Task: estimate the DFT (r2SCAN) result for Al2Ga3Ag3 (C2/m).
Answer: real part ε1 of the complex permittivity for 633 nm light -15 and absorptive part ε2 of the complex permittivity for 633 nm light 28

Task: estimate the DFT (r2SCAN) result for Ir8Rh (I4/mmm).
Answer: shortest Ir–Ir bond length 2.70 Å and dNN(Rh–Ir) 2.72 Å